First-principles data

DFT (PBEsol) gives Cs4F2ICl (space group P4/mnc) a mass per unit volume of 4.243 g/cc, a mean nearest-neighbour distance of 3.066 Å, an a-axis lattice constant of 8.412 Å and a lattice parameter c of 8.097 Å. DFT (PBE) gives NaBiNb2O6 (space group P4mm) a mass per unit volume of 6.368 g/cc, a mean nearest-neighbour distance of 2.126 Å, an a-axis lattice constant of 5.767 Å, a lattice parameter c of 4.028 Å and a mean distance d_avg of the 6 nearest atoms from the Nb site of 2.032 Å. DFT-LDA predicts that TaVSe5 (space group Pmma) has a mass per unit volume of 6.381 g/cc, a mean nearest-neighbour distance of 2.403 Å, an a-axis lattice constant of 8.751 Å, a lattice parameter b of 4.830 Å, a lattice parameter c of 7.717 Å and a mean distance between the Se site and its first-shell neighbors of 2.466 Å. DFT (PBEsol) gives IrSi (space group P2_13) (-0.5% uniaxial strain along [001]) a mass per unit volume of 13.86 g/cc, a mean nearest-neighbour distance of 2.460 Å, a minimum distance from Si to its nearest neighbors of 2.460 Å, a first-shell Si bond distance (max.) of 2.938 Å and an average lateral strain of 0.176 %. When unstrained IrSi (Pnma) is measured, the density is 13.1 g/cm³. DFT (PBE) gives D03 Ni3Sb a mass per unit volume of 9.472 g/cc, a mean nearest-neighbour distance of 2.569 Å, an a-axis lattice constant of 5.933 Å and a shortest Ni nearest-neighbor distance of 2.569 Å. In experiments on Ni3Sb (Fm-3m), a = 6.05 Å (cubic). DFT (PBE) gives MnHgSe2 (space group R3m) (remark: not the ground state) a mass per unit volume of 6.131 g/cc, a mean nearest-neighbour distance of 2.583 Å, an a-axis lattice constant of 4.314 Å, a lattice parameter c of 20.84 Å and a mean distance d_avg of the 4 nearest atoms from the Hg site of 2.694 Å. DFT (PBE) predicts that NbVMn (space group Imma) has a mass per unit volume of 7.711 g/cc, a mean nearest-neighbour distance of 2.588 Å, an a-axis lattice constant of 4.981 Å, a lattice parameter b of 5.011 Å, a lattice parameter c of 6.859 Å and a mean distance d_avg of the 16 nearest atoms from the Nb site of 2.933 Å. rVV10 predicts that tetragonal FeTe (space group P4/nmm) (remark: doubtful: the cells may be in different spin or electronic states, so their differences needn't come from the stated change) has a mass per unit volume of 6.820 g/cc, a mean nearest-neighbour distance of 2.597 Å, an a-axis lattice constant of 3.660 Å, a lattice parameter c of 6.667 Å and a mean distance d_avg of the 4 nearest atoms from the Te site of 2.606 Å. In the lab, it shows a density of 6.8 g/cm³ (tetragonal, 298 K) and a = 3.821, c = 6.269 Å (tetragonal). DFT (PBEsol) gives Mg2Hg3S5 (space group Imm2) a mass per unit volume of 5.559 g/cc, a mean nearest-neighbour distance of 2.476 Å, an a-axis lattice constant of 4.124 Å, a lattice parameter b of 20.53 Å, a lattice parameter c of 5.720 Å and a mean distance d_avg of the 4 nearest atoms from the S site of 2.507 Å. DFT (PBE) predicts that Li2VNbO6 (space group R3) has a mass per unit volume of 4.073 g/cc, a mean nearest-neighbour distance of 1.855 Å, an a-axis lattice constant of 5.102 Å, a lattice parameter c of 13.77 Å and a mean distance d_avg of the 6 nearest atoms from the V site of 1.937 Å. DFT (PBEsol) gives MoP (space group I41md) a mass per unit volume of 7.430 g/cc, a mean nearest-neighbour distance of 2.439 Å, an a-axis lattice constant of 3.195 Å, a lattice parameter c of 11.11 Å and a mean distance d_avg of the 6 nearest atoms from the Mo site of 2.443 Å. Experimentally, MoP (P-6m2) has a density of 7.34 g/cm³. DFT (PBEsol) gives RuNbN2 (space group I4_1/amd) a mass per unit volume of 9.146 g/cc, a mean nearest-neighbour distance of 2.137 Å, an a-axis lattice constant of 4.319 Å, a lattice parameter c of 8.644 Å and a mean distance d_avg of the 6 nearest atoms from the Ru site of 2.150 Å. DFT (PBEsol) predicts that Ag3Zn3SnGe (space group Pm) has a mass per unit volume of 8.594 g/cc, a mean nearest-neighbour distance of 2.713 Å, an a-axis lattice constant of 5.189 Å, a lattice parameter b of 4.538 Å, a lattice parameter c of 5.903 Å and a conventional unit cell angle β of 98.70 deg. DFT (r2SCAN) predicts that Zn3In (space group I4/mmm) has a mass per unit volume of 7.508 g/cc, a mean nearest-neighbour distance of 2.892 Å, an a-axis lattice constant of 4.111 Å, a lattice parameter c of 8.139 Å and a mean distance d_avg of the 12 nearest atoms from the In site of 2.897 Å. DFT (PBEsol) gives Sr2SbCl (space group P4/mmm) a mass per unit volume of 4.117 g/cc, a mean nearest-neighbour distance of 2.987 Å, an a-axis lattice constant of 5.618 Å, a lattice parameter c of 4.248 Å and a mean distance d_avg of the 4 nearest atoms from the Cl site of 2.809 Å. rev-vdW-DF2 gives Re2S3Se (space group P3m1) a mass per unit volume of 8.405 g/cc, a mean nearest-neighbour distance of 2.424 Å, an a-axis lattice constant of 3.178 Å, a lattice parameter c of 12.37 Å and a mean distance d_avg of the 6 nearest atoms from the Re site of 2.444 Å.